First-principles data

Within r2SCAN on HSE06 geometries, the complex formed by an As-site vacancy and interstitial H (V_As–H_i) in zinc-blende gallium monoarsenide (charge +1, spin 1/2, about Cs symmetry, nucleus: As with 4 Ga at 2.45 Å, 6.22 Å from the atom with the most spin) (remark: this charge is never the stable one; rough, as it's sensitive to the k-mesh) is found to have a quadrupole coupling constant e²qQ/h of ⁷⁵As of 6.62 MHz.